HSE06 + SOC run on ZnS1−xTex (x = 0.3125)/Ge heterojunction (substrate: Ge(110)) finished: valence band offset (ZnS0.6875Te0.3125 relative to Ge) = -1.170 eV, calculated Eg(ZnS0.6875Te0.3125) = 1.955 eV, calculated Eg(Ge) = 0.716 eV
a dielectric-dependent hybrid + SOC run on β-Al0.5Ga1.5O3/β-Al0.75Ga1.25O3 on β-Ga2O3(010) (remark: this method failed a lab check: barrier for holes) finished: valence band offset (β-Al0.5Ga1.5O3 relative to β-Al0.75Ga1.25O3) = 0.062 eV